Computed values

N replacing O, plus added H, near the interface of an amorphous SiO<sub>2</sub> layer on amorphous InGaZnO<sub>4</sub>, 1.3 Å into the a-InGaZnO<sub>4</sub> from interface 1 by TASK (remark: one site in one model; shallow levels aren't counted; the passivant doesn't stay bonded at the defect; includes a wider rearrangement of the stack; a more oxidized form may be more stable) -> q(E<sub>F</sub> = E<sub>VBM</sub>), a-InGaZnO<sub>4</sub> 6 e, equilibrium charge state at E<sub>F</sub> = E<sub>C</sub> in a-InGaZnO<sub>4</sub> 0.00 e
O_i near the a-HfO<sub>2</sub>/a-InGaZnO<sub>4</sub> interface, 3.2 Å into the amorphous HfO2 from interface 2, bonded to 1 Hf + 1 O at charge +2, bonded to 1 Ga + 2 In + 1 Zn at charge -2 by r²SCAN (remark: one site in one model; shallow levels aren't counted; the defect moves or rebonds away from this site; its depth differs with its charge) -> q(E<sub>F</sub> = E<sub>VBM</sub>), a-InGaZnO<sub>4</sub> 0.00 e, equilibrium charge state at E<sub>F</sub> = E<sub>C</sub> in a-InGaZnO<sub>4</sub> -2 e
an O vacancy with added N near the interface of amorphous Al2O3 on amorphous InGaZnO4, 2.4 Å into the amorphous InGaZnO4 from interface 1 by TASK (remark: one site in one model; shallow levels aren't counted; includes a wider rearrangement of the stack; a more oxidized form may be more stable) -> q(E<sub>F</sub> = E<sub>VBM</sub>), a-InGaZnO<sub>4</sub> 5 e